Computed values

Calculations on the adsorbed product of the step ZnEt2 → ZnEt* + Et* on bare w-ZnO(10-10) (coverage 0.75 per nm²) with r2SCAN on r2SCAN+rVV10 geometries (remark: the product may have lower forms) yield a shift of the vacuum level by the adsorbate (relative to the adsorbate-free surface) of -0.28 eV.

With r2SCAN on r2SCAN+rVV10 geometries, we obtain for intact adsorbed Zr(NMe2)4 on hydroxylated monoclinic ZrO2(-111) surface (4.5 bridging OH/nm²) (coverage 0.75 per nm²) (remark: a bond of the surface opens) a shift of the vacuum level by the adsorbate (relative to the adsorbate-free surface) of -0.36 eV.

With r2SCAN on r2SCAN+rVV10 geometries, we obtain for intact adsorbed HfCp(NMe2)3 on bare β-Ga2O3 (010) surface (coverage 0.73 per nm²) (remark: the surface is metastable, as it has a lower form; partly dissociated, with a bond stretched by over 18%; a bond of the surface opens) a shift of the vacuum level by the adsorbate (relative to the adsorbate-free surface) of -0.67 eV.

With r2SCAN on r2SCAN+rVV10 geometries, we obtain for reacted COS (inserted into a surface Si-Si bond) on dimerized Si(100) (2×1) fully covered by OH/H pairs, one per dimer, with the OH groups in line along one side of the row (coverage 0.85 per nm²) (remark: the surface is metastable, as it has a lower form; other products may be lower) a shift of the vacuum level by the adsorbate (relative to the adsorbate-free surface) of 0.35 eV.

With r2SCAN on r2SCAN+rVV10 geometries, we obtain for intact adsorbed SiF4 on fluorinated (001) surface of monoclinic HfO2 with a bridging F coverage of 7.6 nm⁻² (coverage 0.95 per nm²) (remark: one of several forms of this termination; the surface is metastable, as it has a lower form; at best metastable, as a reacted form is lower) a shift of the vacuum level by the adsorbate (relative to the adsorbate-free surface) of 0.60 eV.

Calculations on intact adsorbed Al(iPr)3 on SiO2(101) (α-cristobalite, single SiOH: 4.9 nm⁻²) (coverage 0.61 per nm²) with r2SCAN on r2SCAN+rVV10 geometries yield a shift of the vacuum level by the adsorbate (relative to the adsorbate-free surface) of 0.26 eV.

Calculations on intact adsorbed Mo(CO)6 on bare h-La2O3(0001) (coverage 0.83 per nm²) with r2SCAN on r2SCAN+rVV10 geometries (remark: a bond of the surface opens) yield a shift of the vacuum level by the adsorbate (relative to the adsorbate-free surface) of 0.96 eV.